The F–H complex (F_{S}–H_{i}) in 2H-MoS2 (2H polytype, at the measured lattice, charge 0, Cs symmetry, atom: the defect's H, with 1 Mo and 1 F as neighbours) was studied in DFT-r2SCAN, where its Mo–H–F bond angle equals 137 degrees.